First-principles data

Pt40Cu14Zn2Si8C in Cm, No. 8, spin-restricted by DFT-r2SCAN -> ρ 16.48 g/cm3, cohesive energy 5.42 eV/atom, DOS(EF) 0.443 per eV per atom
LiLaN in P4/nmm, No. 129 by DFT-r2SCAN -> ρ 4.57 g/cm3, E_compound − E_competing phases 0 meV/atom, cohesive energy 4.45 eV/atom, DOS(EF) 0.30 per eV per atom